According to WC, orthorhombic Mg5TeSe4 [Immm, no. 71] (biaxially strained by +1% in the (100) plane) has a calculated band gap of 0.75 eV.

At the LDA level, orthorhombic AlNbO4 (aluminum niobate) [P21212, no. 18] (biaxially strained by -1% in the (100) plane) shows a calculated band gap of 2.23 eV.

According to GW (G₀W₀@PBE), BaCu2S2 [I4/mmm] has a calculated band gap of 0.91 eV. Measurements on BaCu2S2 (α, Pnma) find a band gap of 2.3 eV.

According to HSE06, rhombohedral NiPbH6 [R-3m, no. 166] (biaxially strained by -1.2% in the (10-10) plane) has a calculated band gap of 3.08 eV.

At the HISS level, ZrTi4S10 [P-3m1] shows a calculated band gap of 1.18 eV.

At the PBEsol+DMFT level, tetragonal Mn3PtN [P-4m2, no. 115] shows a calculated band gap of 0.00 eV.

At the HSEsol level, monoclinic HfPtS4 [P2/m, no. 10] shows a calculated band gap of 1.40 eV.

According to HSE06, LaSH [P-6m2] has a calculated band gap of 2.81 eV.